Simulation summary

Formula; Space group; Functional; Result
Sr2La6Cu3IrO16; C2/m; DFT-r2SCAN; "hole effective mass along b 5.5 m0; hole eff. mass (12° from c) 27 m0"
monoclinic Pd5Pt5Cu2; C2/m; DFT-r2SCAN; "number of 4d electrons per palladium atom in filled states 9.3; occupied Pd 4d band center relative to the Fermi level -2.83 eV; number of 5d electrons per platinum atom in filled states 9.0; occupied Pt 5d band center relative to the Fermi level -3.13 eV; number of 3d electrons per copper atom in filled states 9.7; occupied Cu 3d band center relative to the Fermi level -2.09 eV"
orthorhombic LaIr2Ga3; Cmcm; DFT-r2SCAN; "Bader partial charge averaged over La sites 1.53 e; Bader partial charge averaged over Ir sites -1.18 e; Bader partial charge averaged over Ga sites 0.27 e"
orthorhombic LuFeC2; Amm2; DFT-r2SCAN; "real part of the relative permittivity at 633 nm 6.5; ε″(633 nm) 14"
orthorhombic InBr2F; Immm; r2SCAN+rVV10; "Vzz at the In nucleus -0.76 ×10²¹ V/m²; indium electric field gradient (EFG) asymmetry parameter 0.38; In quadrupolar coupling constant CQ (absolute value) 14.2 MHz; highest NQR transition frequency for In 2.35 MHz; Vzz at the Br nucleus -29.0 ×10²¹ V/m²; bromine electric field gradient (EFG) asymmetry parameter 0.33"
Rb3HgCl5; I4/mcm; r2SCAN with spin–orbit coupling; electronic band gap at the r2SCAN+SOC level 3.02 eV
Ag3Zn4; I4/mmm; DFT-r2SCAN; enthalpy of formation 0.0 eV/atom
hexagonal LaNiZn4; P-6m2; DFT-r2SCAN; "intraband plasma frequency 4.68 eV; root mean square (RMS) electron velocity on the Fermi surface 5.22 ×10⁵ m/s; ρλ 12.4 ×10⁻¹⁶ Ω m²; minimum plasma frequency 4.42 eV; largest principal value of ωp 5.17 eV; product of bulk resistivity and mean free path (ρ0λ) along the optimal axis 10.6 ×10⁻¹⁶ Ω m²"
Mg7Cu2Ga2; C2/m; DFT-r2SCAN; "intraband plasma frequency 5.20 eV; root mean square (RMS) electron velocity on the Fermi surface 7.65 ×10⁵ m/s; ρλ 14.7 ×10⁻¹⁶ Ω m²; minimum plasma frequency 4.76 eV; largest principal value of ωp 5.97 eV; product of bulk resistivity and mean free path (ρ0λ) along the optimal axis 11.8 ×10⁻¹⁶ Ω m²"
Y2CoIn; P4/mmm; DFT-r2SCAN; enthalpy of formation -0.4 eV/atom
SrFePoO6; C2; DFT-HSE06; theoretical band gap 1.9 eV
tetragonal Sr4PtTi3O12; P4/m; r2SCAN shifted to the HSE06 gap; "long-wavelength limit of the optical refractive index n∞ 2.29; ε∞ 5.23; refractive index n (λ = 589 nm) 2.39; optical birefringence (λ → ∞) 0.003; birefringence value (Δn) at λ = 589 nm 0.000; constringence 17"